Simulation summary

formula	symmetry	case	functional	remark	result
LaCu4Al2	I4/mmm, #139	-	RPBE	-	chlorine adsorption energy calculated with the RPBE functional -1.748 eV
Ti3Re2Tl	P4/mmm	(001) surface	RPBE	-	chlorine adsorption energy calculated with the RPBE functional -2.22 eV; *OH adsorption energy ΔE from RPBE -1.57 eV; energy of adsorption of Cl minus that of OH using the Hammer–Hansen–Nørskov revised PBE (RPBE) functional -0.648 eV
TiCuSn	P63mc, #186	(11-20) face	RPBE	-	chlorine adsorption energy calculated with the RPBE functional -2.00 eV; *OH adsorption energy ΔE from RPBE -1.49 eV; energy of adsorption of Cl minus that of OH using the Hammer–Hansen–Nørskov revised PBE (RPBE) functional -0.51 eV
layered perovskite Sr2MoO4	-	(001) face	RPBE	-	chlorine adsorption energy calculated with the RPBE functional -2.19 eV
Mg3Ag4Ga	R-3m, #166	(01-18) face	RPBE	-	chlorine adsorption energy calculated with the RPBE functional -1.472 eV
YZn5	P6/mmm, #191	-	RPBE	−1.67 eV and −1.89 eV on other faces	chlorine adsorption energy calculated with the RPBE functional -1.36 eV